First-principles data

When monoclinic C10H7FN2O2 (P2_1, monoclinic) is calculated with r²SCAN+rVV10 shifted to the HSE06 gap, the refractive index at long wavelengths is 1.90, the electronic permittivity is 3.60, the refractive index at 589 nm is 2.04, the birefringence at long wavelengths is 0.685, the birefringence at 589 nm is 0.916 and the Abbe number is 6.4. When cubic Ho3Cu3Sb4 (I-43d, cubic) is calculated with r²SCAN shifted to the HSE06 gap (remark: 4f levels left out), the refractive index at long wavelengths is 4.60, the electronic permittivity is 21.1, the refractive index at 589 nm is 5.12, the onset of direct absorption at 1 per μm is 0.85 eV, the theoretical onset above band gap is 0.22 eV and the onset of direct absorption at 10 per μm is 1.43 eV. When BaSrAuP (F-43m) is calculated with r²SCAN+rVV10 shifted to the HSE06 gap, the refractive index at long wavelengths is 3.90, the electronic permittivity is 15.2, the refractive index at 589 nm is 3.04, the onset of direct absorption at 1 per μm is 1.33 eV, the theoretical onset above band gap is 0.37 eV and the onset of direct absorption at 10 per μm is 1.37 eV. We ran r²SCAN shifted to the HSE06 gap on Na3PuO4(O2) (P21/c) and found that its refractive index at long wavelengths is 1.98, its electronic permittivity is 3.90, its refractive index at 589 nm is 2.12, its birefringence at long wavelengths is 0.061, its birefringence at 589 nm is 0.189 and its onset of direct absorption at 1 per μm is 2.69 eV. When monoclinic CsCu2IBrCl (P2_1/m, monoclinic) is calculated with r²SCAN+rVV10 shifted to the HSE06 gap, the refractive index at long wavelengths is 1.96, the electronic permittivity is 3.84, the refractive index at 589 nm is 2.02, the birefringence at long wavelengths is 0.055, the birefringence at 589 nm is 0.068 and the Abbe number is 23. When rhombohedral SrMn(CO3)2 (R-3, rhombohedral) is calculated with r²SCAN+U shifted to the HSE06 gap, the refractive index at long wavelengths is 1.67, the electronic permittivity is 2.80, the refractive index at 589 nm is 1.69, the birefringence at long wavelengths is 0.177, the birefringence at 589 nm is 0.188 and the Abbe number is 54. We ran r²SCAN shifted to the HSE06 gap + SOC on rhombohedral Na2TlSbBr6 (R3, rhombohedral) and found that its refractive index at long wavelengths is 2.10, its electronic permittivity is 4.40, its refractive index at 589 nm is 2.24, its birefringence at long wavelengths is 0.003, its birefringence at 589 nm is 0.006 and its Abbe number is 8.6. We ran r²SCAN+U+rVV10 shifted to the HSE06 gap on trigonal ordered NiI0.5Br1.5 (P-3m1, trigonal) and found that its refractive index at long wavelengths is 2.17, its electronic permittivity is 4.70, its refractive index at 589 nm is 2.28, its birefringence at long wavelengths is 0.069, its birefringence at 589 nm is 0.079 and its Abbe number is 13. When AgAsS2 (Cc) is calculated with r²SCAN shifted to the HSE06 gap, the refractive index at long wavelengths is 2.94, the electronic permittivity is 8.62, the refractive index at 589 nm is 3.40, the birefringence at long wavelengths is 0.298, the birefringence at 589 nm is 0.524 and the onset of direct absorption at 1 per μm is 2.21 eV. In experiments on AgAsS2 (smithite, C2/c), the refractive index is 3.27 (at 589 nm, single value for biaxial crystal). In experiments on AgAsS2 (trechmannite, R-3), the size of the birefringence is 0.05 (at 589 nm). When orthorhombic CaGaO(BO3) (Ccc2, orthorhombic) is calculated with r²SCAN shifted to the HSE06 gap, the refractive index at long wavelengths is 1.62, the electronic permittivity is 2.64, the refractive index at 589 nm is 1.64, the birefringence at long wavelengths is 0.029, the birefringence at 589 nm is 0.030 and the Abbe number is 58. We ran r²SCAN+rVV10 shifted to the HSE06 gap on orthorhombic Cs2Au2SeS (Amm2, orthorhombic) and found that its refractive index at long wavelengths is 2.17, its electronic permittivity is 4.69, its refractive index at 589 nm is 2.28, its birefringence at long wavelengths is 0.357, its birefringence at 589 nm is 0.435 and its Abbe number is 13. We ran r²SCAN shifted to the HSE06 gap on CaSc2S4 (Fd-3m) and found that its refractive index at long wavelengths is 2.30, its electronic permittivity is 5.31, its refractive index at 589 nm is 2.44, its Abbe number is 12, its onset of direct absorption at 1 per μm is 3.24 eV and its theoretical onset above band gap is 0.18 eV.